Computed values

Crystal, Space group, Case, Theory, Remark, Result
OsSi, Pm-3m, "free-standing 0.57 nm diameter [100] nanowire, 6 atoms per repeat, as Os3Si3", RPBE on rescaled r²SCAN geometries, "functionals differ widely on its moments; its moments gain little, and may vanish with more k-points", largest local magnetic moment on any atom 0.06 Bohr magnetons; algebraically smallest magnetic moment on any atom (largest moment defined as positive) -0.01 Bohr magnetons; net magnetic moment per 6-atom cell (sum of atomic moments) 0.12 Bohr magnetons
FePt, P4/mmm, "decohesion between adjacent (001) planes, L10-ordered, one face Fe-terminated and the other Pt-terminated, cut across a 1.86 Å interplanar gap", PBEsol, -, maximum local magnetic moment at a rigid opening of 0.15 Å 2.90 Bohr magnetons; maximum local magnetic moment at a rigid opening of 0.3 Å 2.94 Bohr magnetons; maximum local magnetic moment at a rigid opening of 0.45 Å 2.96 Bohr magnetons; maximum local magnetic moment at a rigid opening of 0.6 Å 2.98 Bohr magnetons; maximum local magnetic moment at a rigid opening of 0.8 Å 3.00 Bohr magnetons; maximum local magnetic moment at a rigid opening of 1.05 Å 3.01 Bohr magnetons
TaSi2, P6222, "free-standing 1.07 nm diameter [2-1-10] nanowire, 30 atoms per repeat, as Ta10Si20", PBEsol on rescaled r²SCAN geometries, partly reconstructed from the ideal cut; functionals differ widely on its moments, largest local magnetic moment on any atom 0.00 Bohr magnetons
Co, Fm-3m, "free-standing 3 nm thick (111) film, 15 atomic layers", RPBE on rescaled PBEsol geometries, -, largest local magnetic moment on any atom 1.77 Bohr magnetons; algebraically smallest magnetic moment on any atom (largest moment defined as positive) 1.70 Bohr magnetons; net magnetic moment per 15-atom cell (sum of atomic moments) 25.68 Bohr magnetons